Calculations on yttrium disulfide(001) surface (P21/c) (7.7 Å thick film) with optB86b-vdW yield a calculated band gap of 2.01 eV. Calculations on chalcopyrite silver indium selenide(110) surface (4.3 Å thick film) with r²SCAN yield an electron affinity of 3.89 eV.